We ran SCAN+rVV10 on tetragonal Ti-Au-Zn compound TiAuZn2 (space group No. 123) and found that its DOS within ~0.2 eV of EF is 0.791 states/eV per atom and its average vF is 4.105 10⁵ m/s. When trigonal Ga6NP4As (space group No. 156) (at 10 GPa) is calculated with r2SCAN, the mean atomic volume is 17 Å³/atom. When tetragonal AgAl3As2Se2 (space group No. 115) is calculated with HSE06, the average electron effective mass is 0.16 mₑ. We ran HSE06 on monoclinic potassium lithium manganese oxide (KLiMnO2) (space group No. 12) (spins ferromagnetic) and found that its average electron effective mass is 0.44 mₑ. We ran LDA on cubic Cr-Mn compound CrMn2 (space group No. 227) (on the lattice of WMn2) and found that its computed band gap is 0.0 eV. When monoclinic Cd4Hg2SeTe5 (space group No. 8) is calculated with LAK, the computed band gap is 0.5 eV. When orthorhombic indium zinc nitride (In2ZnN) (space group No. 63) is calculated with PET-OMat-S (machine-learned potential), the formation energy is 0.3 eV atom⁻¹. We ran r2SCAN on NiAu2 (space group Cmmm) (Amm2 order) and found that its computed band gap is 0.0 eV. We ran HSE06 on tetragonal chromium platinum nickel phosphide (CrPt4NiP) (space group No. 123) and found that its magnetic moment is 0.7 Bohr magnetons per atom. When tetragonal CdSiN2 (space group No. 122) (-1.2% biaxial strain in the (001) plane) is calculated with PBEsol+D3(BJ), the computed lowest direct band-gap energy E_dir is 2.483 eV. When trigonal Hg3Cd3SSe5 (space group No. 156) is calculated with Stillinger-Weber (force field), the mean atomic volume is 27 Å³/atom. We ran SevenNet-0 (machine-learned potential) on tetragonal Sr3In2O5Se (space group No. 123) and found that its B0 is 71 GPa. When rhombohedral Cr-Mo-Sn compound Cr3Mo3Sn2 (space group No. 148) is calculated with PBEsol, the elastic stiffness c33 is 338.0 GPa, the elastic stiffness c44 is 116.5 GPa, the Poisson's ratio (Hill) is 0.299, the polycrystalline longitudinal sound velocity is 6.161 km/s, the aggregate shear-wave velocity VS is 3.297 km/s and the Debye temperature ΘD from the average sound velocity is 446.2 K. When Ba2HgS3 (space group Pnma) is calculated with r2SCAN, the average electron effective mass is 0.33 mₑ. We ran PBEsol on orthorhombic Zr-Al compound Zr2Al3 (space group No. 43) (-3% biaxial strain in the (001) plane) and found that its reflectance at 589 nm is 52.70 %, its refractive index at 589 nm is 3.675, its Im(ñ) at 589 nm is 3.037, its refractive index at 193 nm is 1.537 and its Im(ñ) at 193 nm is 2.824. When cubic Sc-Au-Sn compound ScAu4Sn (space group No. 216) (on the lattice of ScCu4Sn) is calculated with WC, the computed band gap is 0.0 eV. When tetragonal Ni-Ag compound Ni5Ag4 (space group No. 139) is calculated with PET-OMat-S (machine-learned potential), the mean atomic volume is 14 Å³/atom. We ran PET-OMAD-S (machine-learned potential) on tetragonal V-Re compound VRe8 (space group No. 139) (remark: without LO-TO splitting) and found that its ω_max(Γ) is 244 1/cm. We ran HSE06 on tetragonal Ba-Ni-Pb compound BaNiPb3 (space group No. 107) and found that its B0 is 51 GPa. When orthorhombic barium palladium sulfide (BaPdS2) (space group No. 63) (-2% biaxial strain in the (001) plane) is calculated with SevenNet-0 (machine-learned potential), the strain energy is 5.045 meV per atom and the mean biaxial stress (tension positive) is -1.637 GPa. When monoclinic V-Zn-Cd-In compound VZnCd2In3 (space group No. 12) is calculated with HSE06 (remark: doubtful: it includes the strain energy of another functional's geometry), the formation energy is 0.1 eV atom⁻¹. When trigonal Au-In-Sn compound Au5In2Sn2 (space group No. 164) (at 1 GPa) is calculated with BEEF-vdW (remark: doubtful), the DOS within ~0.2 eV of EF is 0.350 states/eV per atom. We ran r2SCAN on orthorhombic Mg-Cd-Zr-Bi compound MgCd3Zr4Bi4 (space group No. 38) (remark: doubtful) and found that its DOS within ~0.4 eV of EF is 0.449 states/eV per atom. When tetragonal Ga2Al4P3Sb3 (space group No. 115) (P-4m2 order with 44% unlike pairs) is calculated with AM05, the mean atomic volume is 25 Å³/atom.